Task: estimate the r2SCAN+U result for Mn3FeO8 [P63mc].
Answer: electron density-of-states effective mass 7.9 mₑ, effective conduction band density of states (300 K) 5.6e+20 per cm³, energy distance to the next-lowest conduction band with the same spin orientation 0.07 eV, energy distance to the bottom of the conduction band of opposite spin 0.90 eV, mh 14 mₑ and DOS effective mass m*_DOS (holes) 12 mₑ

Task: estimate the r2SCAN+rVV10 result for Cl3GaNa [P2_1/c, no. 14].
Answer: m* of holes at 25° from the normal to (100) 1.9 mₑ, hole eff. mass (b direction) 3.3 mₑ and effective mass of holes in a direction inclined at 2° to [10−1] 6.1 mₑ

Task: estimate the r2SCAN meta-GGA result for C2La6NO3 [C2/m, no. 12].
Answer: worst-axis ρ0λ 35.7 ×10⁻¹⁶ Ω m²

Q: What does r2SCAN+U give for Co2O8P2Sr [P-1, no. 2]?
A: The average net Bader charge per Sr atom is 1.71 e, the average net Bader charge per Co atom is 1.43 e, the average net Bader charge per P atom is 3.87 e and the average net Bader charge per O atom is -1.54 e.

Task: estimate the r2SCAN+rVV10 result for Hf2K2MgSe6 [C2/m, no. 12].
Answer: effective mass of electrons 0.74 mₑ

Task: estimate the r2SCAN meta-GGA result for Ba4NbO12Pd3 [R-3m, no. 166].
Answer: Ba 5d PDOS at EF (states/eV/Ba atom) 0.021, Pd 4d PDOS at EF (states/eV/Pd atom) 0.51, Nb 4d PDOS at EF (states/eV/Nb atom) 0.18 and O 2p PDOS at EF (states/eV/O atom) 0.12

Q: What does r2SCAN meta-GGA give for Ag2F6Zn [P2_1/c, no. 14]?
A: The effective mass of electrons is 13.00 mₑ.

Task: estimate the r2SCAN meta-GGA result for ScNiAl2 [Cmcm].
Answer: real dielectric function ε1(633 nm) -2.3 and imaginary permittivity ε″ at 633 nm 19

Task: estimate the r2SCAN meta-GGA result for RhPd2PtGe2 [Pmc21].
Answer: average net Bader charge per Rh atom -0.15 e, average net Bader charge per Pd atom -0.18 e, average net Bader charge per Pt atom -0.65 e and average net Bader charge per Ge atom 0.58 e

Q: What does r2SCAN meta-GGA give for TiTaNb [P3m1]?
A: The calculated band gap Eg is 0.0 eV.

Q: What does r2SCAN meta-GGA give for SrYRh4 [F-43m]?
A: The reflectance at a wavelength of 450 nm is 52 %, the reflectance at a wavelength of 550 nm is 63 %, the reflectance at a wavelength of 633 nm is 73 % and the reflectance at a wavelength of 650 nm is 74 %.

Task: estimate the r2SCAN meta-GGA result for C2GaHf4S [P-6m2, no. 187] (remark: metallic, and in good metals electrons carry most of the heat).
Answer: K/G 1.33, speed of sound (longitudinal) 5.40 km s⁻¹, transverse acoustic velocity 3.31 km s⁻¹, Debye-averaged speed of sound 3.65 km s⁻¹, TD 436 K and minimal lattice thermal conductivity (k_min) 1.1 W/m-K

Task: estimate the r2SCAN meta-GGA result for AuLa2Pd4Sn3 [P-4m2, no. 115].
Answer: color coordinate L* 76, a* (CIELAB colour) -2, CIELAB yellow-blue coordinate b* 12 and chroma (C*ab) 12

Q: What does r2SCAN+U give for BiMn2O6Sn [P1, no. 1]?
A: The antiferromagnetic transition temperature is 77 K, the mean-field critical temperature is 117 K, the paramagnetic Curie–Weiss temperature is 15 K, the bandwidth of the spin-wave dispersion is 22 meV, the maximum magnon velocity is 3.6 km s⁻¹ and the slowest spin-wave velocity vsw is 2.0 km s⁻¹.

Task: estimate the r2SCAN meta-GGA result for Ca2In5Sn5 [P-1].
Answer: average atomic basin volume of calcium from Bader analysis 15.7 Å3, average atomic basin volume of indium from Bader analysis 27.5 Å3 and average atomic basin volume of tin from Bader analysis 32.3 Å3

Q: What does r2SCAN meta-GGA give for Mg6Ag5Ge [P2/m]?
A: The color coordinate L* is 91, the a* (CIELAB colour) is 0.00, the CIELAB yellow-blue coordinate b* is 1 and the chroma (C*ab) is 1.